PdRhAs [No. 129] by HISS → theoretical band gap 0.0 eV
CuTa [No. 129] by MS-PBEl → theoretical band gap 0.0 eV
CsHTe$_3$ [No. 4] by DFT-r2SCAN → theoretical band gap 1.4 eV
TaRu5Al4 [P4/mmm] by HSEsol → theoretical band gap 0.0 eV